First-principles data

Ag3PSe4 (Pmn21); MACE-MPA-0 (machine-learned potential); ΔHf -0.12 eV/atom
W₂Co₂NiRh (C2); BEEF-vdW (remark: doubtful: it includes the strain energy of another functional's geometry); ΔHf 0.02 eV/atom
CaMg₄Sn₃ (P4/mmm); GGA-PBEsol; ΔHf -0.31 eV/atom
Be₂SnGeP₄ (I-4); r²SCAN; ΔHf -0.31 eV/atom